DFT results

We ran rVV10 on the neutral hydrogen interstitial in trigonal ZrHf4SSe9 (No. 156) (45-atom supercell, referenced to the pure elements) and found that its ΔEf is 1.13 eV.
We ran PBEsol on an orthorhombic Ga3N2P(110) slab (No. 36) (10.2 Å thick) and found that its ionisation energy is 5.78 eV.
When VP4 (C2/m) is calculated with optB86b-vdW (remark: doubtful: it includes the strain energy of another functional's geometry), the enthalpy of formation is -0.37 eV atom⁻¹.
When monoclinic NiCu3Co (No. 8) is calculated with r2SCAN+rVV10, the electronic DOS in a window of about ±0.4 eV centered on the Fermi energy is 0.611 states/eV per atom, the spin polarization ratio near the Fermi energy is -48.75 % and the largest single-site spin moment (m_max) is 1.933 μ_B.
We ran PBEsol on tetragonal NiFe2Mn (No. 99) (remark: doubtful) and found that its a-axis lattice constant is 2.432 angstrom, its c-axis length is 7.021 angstrom, its ρ_calc is 9.014 g/cm^3, its average distance from each atom to its closest neighbor is 2.420 angstrom and its separation of the closest pair of atoms is 2.408 angstrom.
We ran PBEsol on tetragonal AlPd2Y2 (No. 127) and found that its bulk modulus B0 is 97 GPa.
We ran PBEsol on the (0001) surface of Au2CuZn4 (R-3m) (6.8 Å film) and found that its work function Φ is 4.14 eV.
When rhombohedral WCoMg2O6 (No. 146) is calculated with r2SCAN, the largest single-site spin moment (m_max) is 2.579 μ_B.
When a zinc substitutional on iridium in B2 AlIr (No. 221) (on 1 of 16 sublattice sites) is calculated with HSE06, the electronic DOS in a window of about ±0.4 eV centered on the Fermi energy is 0.112 states/eV per atom.
We ran LDA on the (11-20) surface of GaBNP (P3m1) (6.4 Å film) and found that its ionisation energy is 5.59 eV.
We ran HSE06 on a rhombohedral ZrTi2CrN4(11-20) slab (No. 160) (7.6 Å thick) and found that its electronic DOS in a window of about ±0.2 eV centered on the Fermi energy is 0.245 states/eV per atom and its spin polarization ratio near the Fermi energy is 4.05 %.
When an indium substitutional on gold in tetragonal AgAu2Pd9 (No. 123) (with 12.5% indium) is calculated with r2SCAN, the electronic DOS in a window of about ±0.4 eV centered on the Fermi energy is 1.060 states/eV per atom.